Simulation summary

Formula; Symmetry; Case; experiment; Functional; Remark; Result
HfZrTiN3; P3m1; neutral Zr-on-Ti antisite, 24-atom cell, from the pure elements; -; PET-OMAD-S (machine-learned potential); -; formation energy E_f 0.06 eV
AlInGaSb3; P1, No. 1; -; -; DFT (PBE); -; E_f -0.13 eV per atom
AlIn3P4; P-43m, No. 215; neutral Al vacancy, 32-atom supercell, referenced to the pure elements; -; DFT (PBE); -; formation energy E_f 4.99 eV
WMo3Ge4Si4; P4mm; Ga substituting for Si (next to 3 Ge, 3 Mo, 2 Si and 2 W), 1 in 8; -; DFT (PBE); -; mean density of states in a window of roughly ±0.4 eV centred on E_F 0.231 states/eV per atom
monoclinic Ga2S3; -; (0 1 0) surface, 6.6 Å thick; -; DFT (PBE); -; "mean nearest-neighbor separation 2.283 Å; separation of the film's two opposite outermost atomic planes 5.081 Å; shortest nearest-neighbor distance 2.213 Å"
Al5P4As; R3m, No. 160; substitutional Ge on the P site (site 1 of 4), substitution level 1/12; -; revPBE; doubtful: it includes the strain energy of another functional's geometry; substitution energy 2.32 eV
MgCdCl4; C2/m, No. 12; atomically thin sheet, 1 ML; -; DFT-LDA; -; E_f -1.60 eV per atom
InGa3Se3S; P3m1, No. 156; neutral In antisite on the S site, 32-atom simulation cell; -; PBE+D3(BJ); -; "average nearest-neighbor outward relaxation at the defect site 0.044 Å; maximum host-atom displacement 0.098 Å"
AlN; -; -; C44 125 GPa (wurtzite, 298 K), Poisson's ratio 0.25 (ceramic, hot-pressed), longitudinal speed of sound 11 km/s, transverse speed of sound 6.27 km/s (typical polycrystalline ceramic, density 3.23 g/cm3), Debye temperature 988 K (300 K); MACE-MPA-0 (machine-learned potential); -; "C44 101.4 GPa; Poisson's ratio (Voigt–Reuss–Hill average) 0.246; aggregate compressional wave velocity V_P 10.00 km s⁻¹; isotropic aggregate V_S 5.806 km s⁻¹; Θ_D (elastic) 871.1 K"
SnGeSi4; Imm2, No. 44; (0 1 0) surface, 4.0 Å slab, dangling bonds saturated with H; -; DFT (PBE); -; electron affinity 3.28 eV
SnSSe; P3m1, No. 156; atomically thin sheet, 1 ML; -; HSE06@PBE; doubtful; electron affinity 4.85 eV
CoPdSi2; P2_1, No. 4; (1 0 0) surface, 13.8 Å thick; -; PW91; doubtful: it includes the strain energy of another functional's geometry; E_surf 0.70 J m-2
In5GaSe4S2; Cm, No. 8; atomically thin sheet, 1 ML; -; PBE+D3(BJ); -; cleaving energy 0.30 J m-2
Si6C3SnGe2; Cm, No. 8; -; -; MACE-MPA-0 (machine-learned potential); -; "arithmetic mean of the Voigt and Reuss shear moduli 40.89 GPa; Hill Young's modulus E_H 109.2 GPa; highest Γ-point phonon frequency of the simulation cell 638.8 cm-1; E_mix (ref. Si2CSn and Si2CGe, both R3m) -2.249 meV/atom; Poisson's ratio (Voigt–Reuss–Hill average) 0.335; theoretical Vickers hardness (H_v, empirical model) 6.174 GPa"
hexagonal FeGe; P6/mmm, No. 191; (10-10) surface, 10.0 Å thick; -; DFT (PBE); -; net magnetic moment μ 0.83 μB/atom
SnGe; R-3m, No. 166; (0001) surface, 7.2 Å slab, dangling bonds saturated with H; -; DFT (PBEsol); doubtful: it includes the strain energy of another functional's geometry; surface energy γ relative to the bulk crystal and gas-phase H2 0.398 J m-2